formula & symmetry & case & theory & remark & result \\
\hline
single Co adatom on Co(0001) with 25% of the surface-layer atoms replaced by Cr & - & - & r²SCAN+rVV10 & not checked against measurements; the added element's arrangement is assumed & hopping barrier along the easiest diffusion direction 0.709 eV \\
(100) surface of β-ZrF$_4$ & - & top Zr atom (originally bonded to 6 F) carrying 3 CH3COO (the surface has 3 F fewer), 1.54 nm² cell & r²SCAN+rVV10 & - & QTAIM charge of the Zr atom 2.89 e; total Bader charge of the ligands -1.90 e; outward shift of the Zr atom 0.05 Å; bond length from the Zr atom to its nearest bonded surface atom 2.08 Å; CN of Zr to the surface (remaining bonds, excluding ligands) 5 \\
clean Cu(100) surface & - & N atom (bonded to 2 C and Si, and to Cu of the surface; one of 2 alike) of intact adsorbed SiMe2(NMe2)2, coverage 0.99 per nm² & r²SCAN on r²SCAN+rVV10 geometries & - & ground-state Bader charge of N -1.47 e \\
AlAs & F-43m & under a constant hydrostatic tension of 2 GPa, in shear on (111) along [11-2], other stresses relaxed, stress and strain counted from the hydrostatic state & r2SCAN meta-GGA & - & true shear stress τ at γ = 1.4% 0.50 GPa; true shear stress τ at γ = 3.5% 1.21 GPa; true shear stress τ at γ = 7% 2.27 GPa; true shear stress τ at γ = 10.5% 3.19 GPa; true shear stress τ at γ = 14% 3.98 GPa; true shear stress τ at γ = 17.5% 4.66 GPa \\
Ga dangling bond (backed by two As and one O) with Zn in place of the Ga near the interface of Al2O3 on cation-terminated In0.5Ga0.5As(001) & - & 0.4 Å into the In0.5Ga0.5As from interface 1, the upper cation-terminated (001) face of In0.5Ga0.5As against Al2O3 & r2SCAN meta-GGA & one site in one model; not checked against measurements & passivation reaction energy (negative if exothermic) exchanging atoms with hcp Zn and α-Ga (Fermi level at mid-gap of In0.5Ga0.5As) -0.22 eV \\
gas-phase dissociative electron attachment e⁻ + La(NH2)(OEt)2 → La(OEt)2 + NH2⁻ & - & - & PBE0-D3(BJ)//ωB97X-D3(BJ) & not checked against measurements & thermodynamic energy threshold E$_{thr}$ at 0 K 3.16 eV \\
reaction Al(EtCp)I2* → Al(EtCp)I* + I* on Al/Ir-terminated IrAl(110) & - & - & rev-vdW-DF2 & DFT didn't follow the whole path & Al–I distance in the transition state, breaking bond 2.87 Å; magnitude of the TS imaginary frequency with the slab atoms held fixed 16 cm-1; net charge on the adsorbate at the saddle point (Bader partitioning) -0.06 e; ΔE$_{ZPE}$‡ for the forward reaction -0.01 eV \\
amorphous In-Zn mixed oxide with a molar In-to-Zn ratio of 2:1 & - & O atom (bonded to 3 In and 1 Zn; 2.84 Å from the defect) at interstitial H (charge -1; as H on metal; nearest metals Zn at 1.6 Å, Zn at 1.8 Å, Zn at 2.9 Å, In at 2.9 Å and In at 3.1 Å) & r2SCAN meta-GGA & such values missed their lab check; a learned potential made the glass; usually not the lowest form at this charge & ¹⁷O C_Q -3.16 MHz; asymmetry parameter of the nuclear quadrupole interaction 0.75 \\
reaction SiCl$_4$* → SiCl$_3$* + Cl* on Ni-terminated δ-Ni$_2$Si(100) (axes b < a < c) precovered with 3.8 SiCl per nm² & - & 1.05 nm² cell & harmonic transition-state theory on r²SCAN+rVV10//rev-vdW-DF2 & the same calculation in rev-vdW-DF2 missed its lab check on clean surfaces' barriers; the saddle is mainly another motion than the bond's breaking & decadic logarithm of the forward rate coefficient in s⁻¹ at 200 °C 7.8; decadic logarithm of the forward rate coefficient in s⁻¹ at 300 °C 8.5; decadic logarithm of the forward rate coefficient in s⁻¹ at 400 °C 9.1; log10 k$_b$ (s⁻¹ per site, unit coverages) at 300 °C -1.8 \\
polar orthorhombic (Pca21) HfO2 with Y on 6.25% of the cation sites and Ta on 6.25% of the cation sites & - & clamped to the polar phase's (001) plane at -2% biaxial strain, in its own lowest orientation, one quasi-random Hf28Y2Ta2O64 cell & DFT (PBEsol) & not checked against measurements & energy above the polar Pca2_1 film -22.7 meV per formula unit \\
an adatom of Zr on free-standing monolayer ZrNCl (β) & - & - & r²SCAN+rVV10 & depends on the cell's size; the same atoms are lower as another defect; not checked against measurements & binding energy of the free neutral atom to the sheet (positive if bound) 3.06 eV \\
a-In–Ga–Zn–O with cation ratio In:Ga:Zn = 4:1:1 & - & O atom (neighbours Ga at 1.96 Å (which has 5 O), In at 2.19 Å (6 O), In at 2.19 Å (5 O), In at 2.32 Å (7 O); 3.99 Å from the defect) at an O vacancy with one H 2.6 Å away (charge -1; as H on metal; the missing O was bonded to 3 In and 1 Zn; the metals nearest to the vacant site are Ga at 1.7 Å, In at 1.7 Å, In at 2.5 Å, In at 2.9 Å and Zn at 3.2 Å) & r2SCAN meta-GGA & such values missed their lab check; a learned potential made the glass; metals trap two of the electrons, and in HSE06 such forms are almost never as stable as charge +1; the sign means little, as η is near 1 & ¹⁷O C_Q -2.38 MHz; asymmetry parameter of the nuclear quadrupole interaction 0.84 \\
gaseous PHCl2 & - & name: dichlorophosphine & binary-encounter-Bethe (BEB) theory on G0W0 levels//ωB97X-D3(BJ) & this method missed its lab check & maximum total electron-impact ionization cross section 10.7 Å² \\
amorphous In-Zn mixed oxide with a molar In-to-Zn ratio of 1:5 & - & In atom (bonded to 6 O at 2.12 to 2.44 Å), defect-free, quenched sample 5 & HSE06 on r²SCAN geometries & such values missed their lab check, which had only other elements; a learned potential made the glass & C_Q(¹¹⁵In) -162 MHz \\
InAlP$_2$ (P-4m2) doped with beryllium to 6.8×10²⁰ cm⁻³ (6.25% of the indium sites) & - & ordered alloy, periodic array of neutral dopants, at the undoped r2SCAN lattice, no spin-orbit coupling & TASK on r²SCAN geometries & not checked against measurements & rigid-band E$_V$ − E$_F$ of the undoped host at the same hole density 0.220 eV; rigid-band density of states at the Fermi level of the undoped host at the same hole concentration 6.5e+21 per eV per cm³ \\
Ge(100)-p(2×2) (clean, buckled dimers) & - & C atom (bonded to H and 2 C) of intact adsorbed pyrrole, coverage 0.78 per nm² & HSE06 ΔSCF on r²SCAN+rVV10 geometries & not checked against measurements; less sure, as electrons probably drifted into a level that the hole pulls down & core-level C 1s binding-energy shift (relative to C bonded to H and 2 C in gaseous pyrrole) -0.34 eV \\
decomposition of surface-bound HCOOH to surface-bound HCOO and H on Mo(321) with 5.4 coadsorbed I atoms per nm² & - & 1.11 nm² cell & RPBE//rev-vdW-DF2 & the layer rearranges into a higher form than its reference, and a lower one may exist; the reactant is unbound in this method, so this means little & activation barrier relative to the adsorbed reactant 0.09 eV \\
the reactant complex of the gas-phase abstraction RuCl4 + CH3 → RuCl3 + CH3Cl & - & doublet & PBE0-D3(BJ)//ωB97X-D3(BJ) & not checked against measurements; a ground state's spin is unsure & enthalpy minus the summed enthalpies of the isolated reactants, all at 298 K -106.1 kJ mol⁻¹ \\
Ru(0001) surface with a 1/4 ML p(2×2) oxygen adlayer in hcp hollow sites & - & surface Ru atom (bonded to 9 Ru, and to O of the adsorbate; 1.2 Å below the adsorbate-free surface's top heavy atom) beside intact adsorbed SiMe3(OH), coverage 0.99 per nm² & r²SCAN ΔSCF on r²SCAN+rVV10 geometries & its lab check passed, but had no case like this & Ru 3d5/2 binding energy (referenced to the Fermi level, calibrated to one measured line) 279.70 eV; Ru 3d5/2 CLS relative to the substrate component -0.30 eV; initial-state term of ΔE$_B$(Ru 3d5/2) relative to the substrate line -0.25 eV; ΔBE_final(Ru 3d5/2) vs. substrate peak -0.05 eV \\
ordered Hf$_{0.5}$Zr$_{0.5}$O$_2$ & Pc & rhodium dopant on a hafnium site, net spin 1 μB at charge -4 and 0 μB at charge -5, in a metastable form at charge -5 & HISS + one-dimensional multiphonon theory with HSE06 coupling & it has rearranged away from the named sites; one charge is never the lowest (negative U); the repulsion is overstated; such values missed their lab check badly, and real capture can be far faster & direct MPE electron capture cross section at room temperature (initial charge -4) 1.5e-23 cm² \\
Nb & - & phosphorus on a lattice site & DFT (PBEsol) & this method missed its lab check & trace of the relaxation volume tensor -7.0 Å³ \\
reaction Al(N(CH3)2)3* → Al(N(CH3)2)2* + N(CH3)2* on Al-terminated RuAl(100) precovered with 1.9 chd per nm² & - & 1.61 nm² cell, chd: 1,3-cyclohexadiene & harmonic transition-state theory on RPBE//rev-vdW-DF2 & the layer rearranges into a higher form than its reference, and a lower one may exist; may be too fast, as any rise to the separated fragments isn't counted & base-10 logarithm of the reaction probability per incident gas molecule at 300 °C, if not blocked by the layer -24.9 \\
surface reaction Al(CH$_3$)Br* → AlBr* + CH$_3$* over Al-terminated D0_23-ZrAl$_3$(110) & - & - & harmonic transition-state theory on optB88-vdW//rev-vdW-DF2 & the same calculation in rev-vdW-DF2 missed its lab check on barriers & decadic logarithm of the forward rate coefficient in s⁻¹ at 200 °C 7.6; decadic logarithm of the forward rate coefficient in s⁻¹ at 300 °C 8.4; decadic logarithm of the forward rate coefficient in s⁻¹ at 400 °C 9.0; log10 k$_b$ (s⁻¹ per site, unit coverages) at 300 °C 11.9 \\
thermal ALD of Al3Ti on Al-terminated Al3Ti(110) from Ti(N(CH3)2)2Cl2, then Al(CH3)3 & - & doses: 10 Pa for 2 s then 100 Pa for 10 s, with 5 s purges & a mean-field microkinetic model on r²SCAN+rVV10//rev-vdW-DF2 (worse than guessing on published processes) & this model missed its lab check; growth from the precursor alone may be false; the model has no sink for the precursor's carbon, so any that stays limits growth; saturation is unsure, as dense layers rebuild the surface; the cycles deposit an excess of the co-reactant's metal, with solid C favoured; the co-reactant alone keeps depositing its own metal; the precursor alone deposits more if its residues can form a compound; not yet steady & net areal density of Al atoms added per cycle at 400 °C 38 atoms/nm² \\
gaseous MoH(CO)3 & - & name: tricarbonylhydridomolybdenum & G0W0@ωB97X-D3(BJ)//ωB97X-D3(BJ) & not checked against measurements & vertical ionization energy from occupied level 7 (counted from the HOMO, degenerate levels as one) 15.2 eV; vertical ionization energy from occupied level 8 (counted from the HOMO, degenerate levels as one) 15.4 eV; vertical ionization energy from occupied level 9 (counted from the HOMO, degenerate levels as one) 15.7 eV; vertical ionization energy from occupied level 10 (counted from the HOMO, degenerate levels as one) 16.1 eV; vertical ionization energy from occupied level 11 (counted from the HOMO, degenerate levels as one) 18.5 eV; vertical ionization energy from occupied level 12 (counted from the HOMO, degenerate levels as one) 18.9 eV \\
amorphous Ta$_2$O$_5$ with 4.7 OH groups/nm² & - & Cl atom (bonded to Mo; accepting an H bond from O; Cl-Mo 2.42 Å) of intact adsorbed MoO2Cl2, coverage 0.79 per nm² & r²SCAN ΔSCF on r²SCAN+rVV10 geometries & not checked against measurements; one small patch, and a learned potential made the glass; the surface is metastable, as it has a lower form & Cl 2p3/2 core-electron binding energy shift (ΔCEBE) relative to Cl bound to Mo in an isolated MoO$_2$Cl$_2$ molecule -3.72 eV; initial-state contribution to the Cl 2p3/2 core-level shift relative to Cl bonded to Mo in gas-phase MoO$_2$Cl$_2$ -2.38 eV; core-hole screening part of the Cl 2p3/2 CLS relative to Cl bonded to Mo in an isolated MoO$_2$Cl$_2$ molecule -1.34 eV \\
hydroxylated bixbyite Y$_2$O$_3$(111) substrate with 3.1 × 10¹⁴ bridging OH groups/cm² & - & C atom (in C3H9Si; bonded to 3 H and Si; C-Si 1.87 Å; one of 2 alike) of reacted SiMe3Cl (split into C3H9Si (on O) and Cl (on Y)), coverage 0.52 per nm² & HSE06 ΔSCF on r²SCAN+rVV10 geometries & not checked against measurements; other products may be lower & core-level shift (CLS) of C 1s relative to the C atom with 3 H and one Si as nearest neighbors in the free Me3SiCl molecule -1.94 eV \\
Co interstitial in hydrogenated amorphous silicon carbonitride (a-SiCN:H, 21 at.% H) & - & charge 0, mean over cells & HSE06 on r²SCAN geometries & not checked against measurements; the glass is a bond-switching model; the guest binds to a flaw of the glass in some cells; charge or spin leaves the guest in some cells; an electronic state is unsure & activation barrier for moving 10 Å from the ground-state site 2.31 eV \\
amorphous HfO$_2$ with a surface OH density of 6.7 nm⁻² & - & reaction O-AlMeCl* + H2O → O-AlCl(OH)* + CH4 (co-reactant's ligand exchange; following O-H* + AlMe2Cl → O-AlMeCl* + CH4; the grafted Al is bonded to one O and one OH of the surface), 1.19 nm² cell & transition-state theory on r²SCAN+rVV10 & this method missed its lab check on barriers; one patch of a glass that a learned potential made; the barrier may be largely the molecule's release from another site & log_10 r for barrier crossing from the gas phase (r in s⁻¹ per unoccupied site, p = 1 Torr, T = 100 °C) 0.5; log_10 r for barrier crossing from the gas phase (r in s⁻¹ per unoccupied site, p = 1 Torr, T = 200 °C) 0.6; log_10 r for barrier crossing from the gas phase (r in s⁻¹ per unoccupied site, p = 1 Torr, T = 300 °C) 0.8; log_10 r for barrier crossing from the gas phase (r in s⁻¹ per unoccupied site, p = 1 Torr, T = 400 °C) 0.9; decadic logarithm of the unimolecular rate constant (s⁻¹) for reaction of the adsorbed complex at 100 °C 0.8; decadic logarithm of the unimolecular rate constant (s⁻¹) for reaction of the adsorbed complex at 200 °C 3.1 \\
Mg at the Σ3(112)[1$\bar{1}$0] symmetric tilt GB in fcc Ir & - & substituting for Ir, 1.38 solute atoms per nm² & PBEsol with spin–orbit coupling + Landauer transport & the same calculation in r2SCAN missed its lab check on pure metals' clean boundaries; may not be converged & increase in resistance-area product over the clean boundary 0.12 fΩ m²; resistance–area product (RA) 0.721 fΩ m²; mean probability of electron backscattering at the interface 57.8 %; G/A (Landauer) 0.8018 ×10¹⁵ S/m² \\
bare (001) surface of the monoclinic polymorph of ZrO$_2$ & - & ordered monolayer of the carboxylic acid C7H6O2 (R-COOH → RCOO* + H*, R = phenyl, H* on a surface anion), 2.48 molecules per nm², 2 per cell & BEEF-vdW on rev-vdW-DF2 geometries & this kind of calculation missed its lab check; such changes were mostly too negative; the surface may rebuild to a lower form; includes a rearrangement of the surface & ΔWF upon coating (vacuum-level offset, band bending not included) -1.75 eV \\
a-In–Ga–Zn–O with cation ratio In:Ga:Zn = 1:2:1 & - & O atom (bonded to 2 Ga and 1 Zn; 2.73 Å from the defect) at an O vacancy holding one H (charge +1; as H on metal; the missing O was bonded to 2 Ga and 1 Zn; nearest metals Ga at 1.7 Å, Zn at 2.2 Å, Ga at 2.9 Å, Ga at 3.0 Å and Zn at 3.3 Å) & LAK on r²SCAN geometries & such values missed their lab check; a learned potential made the glass; includes a lasting rearrangement of the glass & ¹⁷O C_Q -4.80 MHz \\